An indium monovacancy (V$_\text{In}$) in bixbyite In$_{2}$O$_{3}$ in Ia$\bar{3}$, #206 (charge state -2, total spin 1/2, In site with CN = 6 (avg. In–O 2.19 Å), point group ≈ C1) was studied in DD-PBE0 on HSE06 geometries (remark: this charge is never the stable one), where its total spin population on the In atoms equals -0.02 electrons and its total spin population on the O atoms equals 1.02 electrons.